Simulation summary

formula; case; theory; remark; result
free pair of neutral lithium and sodium atoms; lowest-energy state found, separate α and β spatial orbitals; scalar-relativistic r2SCAN; -; "expectation value of S² at a separation of 0.25 Å 2.00; expectation value of S² at a separation of 0.3 Å 2.00; expectation value of S² at a separation of 0.35 Å 2.00; expectation value of S² at a separation of 0.4 Å 2.00; expectation value of S² at a separation of 0.45 Å 0.00; expectation value of S² at a separation of 0.5 Å 0.00"
gaseous GeClBr3; name: tribromochlorogermane; binary-encounter-Bethe (BEB) theory on Hartree-Fock orbitals with an ωB97M-V threshold; not checked against measurements; "maximum total ionisation cross section by electron impact 16.8 Å²; E(σ_max) for electron-impact ionization 65 eV"
bare Ru(0001); inhibitor layer of hexafluoroacetylacetone (enol) (bound by Hhfac → C5HO2F6* + ½ H2), 1.57 nm² cell; optB88-vdW//r2SCAN+rVV10; r2SCAN+rVV10 missed its lab check on layers' densities and losses; "reaction energy per molecule for raising the grafting density from 0 to 0.6 nm⁻² -2.07 eV; reaction energy per molecule for raising the grafting density from 0.6 to 1.3 nm⁻² -2.17 eV; reaction energy per molecule for raising the grafting density from 1.3 to 1.9 nm⁻² -1.94 eV; reaction energy per molecule for raising the grafting density from 1.9 to 2.5 nm⁻² -1.12 eV; reaction energy per molecule for raising the grafting density from 2.5 to 3.2 nm⁻² 0.69 eV"
silyl-transfer reaction SiH₂Cl₂ + Si₂H₆ → SiH₃SiHCl₂ + SiH₄ in the gas phase; -; r2SCAN-D4//ωB97X-D3(BJ); not checked against measurements; enthalpy of activation at 298 K (singlet pathway, from separated reactants) 230.5 kJ mol⁻¹
a-Ga-Zn-O (cation ratio Ga:Zn = 1:1); "O atom (bonded to 2 Ga and 1 Zn; 3.18 Å from the defect) at an O vacancy (charge +2; the missing O was bonded to 1 Ga and 3 Zn; nearest metals Zn at 2.0 Å, Zn at 2.3 Å, Zn at 2.5 Å, Ga at 3.2 Å and Ga at 3.2 Å)"; LAK on r2SCAN geometries; "such values missed their lab check; a learned potential made the glass; includes a lasting rearrangement of the glass"; NQCC C_Q for ¹⁷O 5.15 MHz
a Ge dangling bond (backed by two O and one Ge) near the interface of GeO2 on Ge(001) (model 2); 1.2 Å into the amorphous GeO2 from interface 1; hybrid DFT (HSE06); "one site in one model; a metastable level; this method missed its lab check; includes rebonding"; mass-weighted distortion ΔQ (+1/0) 16.5 amu^½ Å
bare Pt(111); "reaction Ru(tmm)(CO)3 → Ru(tmm)(CO)2* + CO* (Ru(tmm)(CO)3 = tricarbonyl(trimethylenemethane)ruthenium) at a full inhibitor layer of (dimethylamino)trimethylsilane (bound by SiMe3(NMe2) → SiC5H14N* + ½ H2; 1.8 per nm²), 1.67 nm² cell"; r2SCAN+rVV10; "not checked against measurements; the inhibitors move aside, over an unknown barrier; the top may be a constrained point on the way into the layer"; "transition-state energy relative to the separated reactants 0.26 eV; transition-state energy difference between the inhibited and uninhibited surfaces (inhibited − uninhibited, each at its best site) 3.96 eV"
the aqueous cleavage of the Si-N bond of Si(OH)3-NH2 (a cluster model of silicon nitride) by NH2O⁻; 3 further explicit waters, etchant at 1 mol/L, associative path; ωB97M-V/SMD//B3LYP-D4; "this method missed its lab check; ωB97M-V's Si-N barriers are far below those from measured etch rates"; "ΔG‡ component at 25 °C from the electronic energy in vacuum 45.2 kJ mol⁻¹; implicit solvation term in ΔG‡ (25 °C) -3.5 kJ mol⁻¹; ZPE contribution to ΔG‡ at 25 °C -4.7 kJ mol⁻¹; thermal enthalpy part of the Gibbs energy barrier at 25 °C -5.6 kJ mol⁻¹; entropy term (-TΔS) of the free energy barrier at 25 °C 13.3 kJ mol⁻¹"